Task: estimate the HSE06-D3(BJ)//r2SCAN+rVV10 result for the etch step (*Ge)SiH3 + HF(g) → *GeH + SiH3F(g) (HF breaking the last Si-Ge back bond) on Ge(111), with one H on each top Ge atom (1.25 nm² cell) (remark: not checked against measurements).
Answer: adsorption energy E$_{ads}$ before reaction (negative = exothermic) -0.15 eV, overall reaction energy (isolated reactants to isolated products) -0.59 eV, ΔE$_{rxn}$ from isolated reactants to adsorbed products (before desorption) -0.77 eV and energy required to desorb the volatile reaction product 0.18 eV

Task: estimate the HSE06-D3(BJ)//r2SCAN+rVV10 with a ωB97M-V cluster correction result for the reaction SiH3CH3(g) → SiH2CH3* + H* (dissociative adsorption; SiH2CH3 goes to the C atom and H to the Si atom) at two bonded surface atoms (bare Si and bare C) on otherwise H-terminated 4H-SiC(11-20) (1.07 nm² cell) (remark: not checked against measurements).
Answer: adsorption energy E$_{ads}$ of the reactant (negative = exothermic) -0.63 eV and final-state energy referenced to the separated reactants -2.93 eV

Q: What does HSE06-D3(BJ)//r2SCAN+rVV10 give for the etch step (*Si)3Si(CH3) + HCl(g) → (*Si)2SiCl(CH3) + *SiH (HCl breaking the Si-Si back bond) on Si(111), with one H on each top Si atom (1.15 nm² cell) (remark: not checked against measurements)?
A: The adsorption energy E$_{ads}$ before reaction (negative = exothermic) is -0.19 eV and the relative energy of the product (separated reactants = 0) is 0.27 eV.

Task: estimate the r2SCAN+rVV10 result for the etch step (*O)3SiF + HF(g) → (*O)2SiF2 + *OH (HF breaking the Si-O back bond, with a neighbouring group of the surface as the proton's relay) on amorphous SiO$_2$ with a free OH density of 1.4 nm⁻² (at the Si that starts bonded to F at 1.58, O at 1.63, O at 1.63 and O at 1.65 Å, whose 1.63 Å bond breaks, 1.45 nm² cell) (remark: not checked against measurements; one patch of a glass that a learned potential made; one site of one small amorphous model; the surface is metastable, as it has a lower form).
Answer: adsorption energy E$_{ads}$ before reaction (negative = exothermic) -0.63 eV and E(product) − E(separated reactants) at the best site found -2.17 eV